Calculated properties

| Compound | Symmetry | Method | Remark | Formation energy [eV per atom] |
|---|---|---|---|---|
| Y3RuAl3Sn2 | P-62m | rev-vdW-DF2 | - | -0.7 |
| Na2AlI3 | Immm, no. 71 | PET-MAD-S 1.6 (machine-learned potential) | - | -1.1 |
| K3Ag3Bi2 | R-3m | PBEsol+SOC | doubtful: it includes the strain energy of another functional's geometry | -0.2 |
| ZrGaAl | P4/nmm, no. 129 | PBEsol | - | -0.5 |
| Ga5In3N6As2 | P3m1, no. 156 | r²SCAN | - | -0.2 |
| MgHf3C4 | Pm-3m, no. 221 | MACE-MPA-0 (machine-learned potential) | - | -0.5 |
| HfIn5Pt4 | C2/m | r²SCAN | - | -0.7 |
| Mn4HgSTe4 | R3m | PBEsol | not the ground state | 0.0 |
| In5N4Sb | R3m | HSE06 | - | 0.2 |
| Fr6H2Br3Cl | Cm, no. 8 | HSE06 | - | -1.3 |
| Sc2InAlN4 | P2/m, no. 10 | SG4 | - | -1.1 |
| Ga4Al3As3Sb4 | R3m | r²SCAN | - | -0.3 |
| NaK2Cl3 | I4/mmm, no. 139 | SCAN | doubtful: it includes the strain energy of another functional's geometry | -2.2 |
| FeB4 | Pnnm, no. 58 | r²SCAN | - | -0.1 |
| SrGeP2 | I-42d, no. 122 | r2SCAN-L | - | -0.6 |
| Y3Sc2Ga2N7 | I4/mmm, no. 139 | PBEsol | - | -1.3 |
| BeZn4S5 | I-4m2 | PET-MAD-S 1.6 (machine-learned potential) | - | -1.1 |
| Hf5Hg | P4/mmm | TPSS | - | 0.0 |
| Sr3OTe2 | P-3m1, no. 164 | LDA | doubtful: it includes the strain energy of another functional's geometry | -1.9 |
| BaPdZn2 | R-3m | OFR2 | - | -0.4 |
| Nb3Mo2Rh | P4/mmm | SG4 | doubtful: it includes the strain energy of another functional's geometry | -0.2 |
| HfMoZrCN2 | Cmcm | PET-OMat-S (machine-learned potential) | - | -1.0 |
| Ba2NiSeO6 | Fm-3m, no. 225 | HSE06 | not the ground state | -1.7 |
| ordered Ba0.25Ca0.75O | Pm-3m, no. 221 | PBEsol | - | -2.8 |
| Sc3AsS2 | Immm, no. 71 | MS-PBEl | - | -1.7 |
| ordered Sn0.1Ge0.9 | Cm, no. 8 | HSE06 | - | 0.0 |
| CuYS2 | Pnma | r²SCAN | - | -1.6 |
| Ag2CdSiSe2S2 | Pc, no. 7 | MS-PBEl | doubtful: it includes the strain energy of another functional's geometry | -0.4 |
| BaSe2O6 | R3 | SevenNet-0+D3(BJ) (machine-learned potential) | - | -1.2 |
| ZnPbAs2 | R3m, no. 160 | PBEsol | - | 0.0 |
| ordered LaMg0.5Cd0.5 | P4/mmm, no. 123 | r2SCAN+D4 | - | -0.3 |
| Pd5Li | Cmmm, no. 65 | r2SCAN+rVV10 | - | -0.2 |